At the MS1 level, a neutral Cl vacancy (VCl) (next to 1 Cd and 2 Mg) in a sheet of MgCd₂Cl₆ (27-atom cell) (remark: doubtful) shows an ionization energy of 5.20 eV.
At the HSE06 level, the (010) surface of AgIn₂Te₃I (Cm) (4.4 Å film) shows an ionization energy of 5.42 eV.
According to PBEsol, the (100) surface of ordered Mg₀.₅Hg₀.₅Se (Pna2₁) (11.1 Å film) has an ionization energy of 5.83 eV.
According to r2SCAN+rVV10+SOC, the (110) surface of CaPtAs (Pmc2₁) (3.9 Å film) has an ionization energy of 2.82 eV.
At the HSE06 level, the (101) surface of Hg₂SiTe₄ (I4̄2m) (16.7 Å film) shows an ionization energy of 5.68 eV.
At the SOGGA level, the (100) surface of RbMoPO₅Cl (P4/nmm) (6.5 Å film) shows an ionization energy of 4.39 eV.
At the r2SCAN level, the (010) surface of MgZn₂O₃ (Cc) (4.8 Å film) shows an ionization energy of 5.52 eV.
At the r2SCAN level, the (112̄0) surface of In₂Ga₂N₃As (R3m) (8.9 Å film) shows an ionization energy of 4.84 eV.
At the PBEsol level, the (100) surface of BaYNO (Pca21) (7.1 Å film) shows an ionization energy of 2.62 eV.
At the HSE06 level, the (112̄0) surface of BaPdO₃ (P6₃mc) (8.5 Å film) shows an ionization energy of 6.08 eV.
According to PBEsol, the (112̄0) surface of Pb₃CdTe₄ (R3̄m) (11.2 Å film) has an ionization energy of 4.71 eV.
At the PBEsol level, a two-dimensional crystal of ZnBr₂ shows an ionization energy of 6.88 eV.
According to PBEsol, the (010) surface of ordered HgSe₀.₆Te₀.₄ (Imm2) (11.1 Å film) has an ionization energy of 5.00 eV.
At the r2SCAN+D3(BJ)-ATM level, the (11-20) surface of CaZnOS (P63mc) (5.6 Å film) shows an ionization energy of 5.35 eV.
At the HISS level, the (010) surface of CdZn2Te3 (Imm2) (13.2 Å film) shows an ionization energy of 6.00 eV.
According to GAM, the (100) surface of CuIn2AsSe2 (I-4m2) (4.2 Å film) has an ionization energy of 4.68 eV.
According to PBEsol, the (010) surface of HfMnO4 (P2/c) (10.3 Å film) (remark: not the ground state) has an ionization energy of 6.76 eV.
At the HSE06 level, the (010) surface of Mg2Cd2ZnS5 (Cm) (8.0 Å film) shows an ionization energy of 6.89 eV.
According to TM, the (010) surface of Pb4SnS2Se3 (Cm) (4.2 Å film) has an ionization energy of 4.62 eV.
According to HISS, the (010) surface of Ge₅S₂SeTe₂ (Cm) (5.9 Å film) has an ionization energy of 5.08 eV.
According to sX-LDA, the (010) surface of TlGeI₃ (Pnma) (8.6 Å film) has an ionization energy of 6.16 eV.
At the LDA level, the (100) surface of InGa₂Al₂P₅ (I4̄m2) (3.9 Å film) shows an ionization energy of 5.65 eV.
At the HSE06 level, a neutral S-on-Sn antisite (SSn) in a sheet of HfSnSSe₃ (24-atom cell) (remark: doubtful) shows an ionization energy of 6.49 eV.
At the PBEsol+U level, a two-dimensional crystal of LiInI₄O₁₂ shows an ionization energy of 6.79 eV.
At the mBEEF level, a two-dimensional crystal of HfZrSSe₃ (Cm) (3 layers) (remark: doubtful) shows an ionization energy of 6.29 eV.
At the HSE06+D3 level, a sheet of SiSe (Cmc21) (2 layers) (remark: doubtful) shows an ionization energy of 4.95 eV.
According to HSE06, a (100)-oriented slab of CsRbCaCl₄ (about 8 Å thick, with Sr for the outermost Ca) has an ionization energy of 6.95 eV.
At the PBEsol level, the (100) surface of CsLiCdTe2 (I-4m2) (11.5 Å film) shows an ionization energy of 4.41 eV.
At the HSE12s level, a two-dimensional crystal of Ge₃As₂P (C2/m) (2 layers) shows an ionization energy of 5.36 eV.
At the HSE06 level, the (100) surface of Li₂WO₄-IV (9.8 Å film) shows an ionization energy of 6.83 eV.
At the PBEsol+D3 level, the (010) surface of Cs₂SrSn₂Se₄ (C2/m) (4.2 Å film) (remark: doubtful: the cells may differ in a second way, such as a distortion that only some of them made, so their differences needn't come from the stated change) shows an ionization energy of 4.27 eV.
At the r2SCAN+D4 level, a sheet of Al2Te5 (C2/m) (3 layers) shows an ionization energy of 4.99 eV.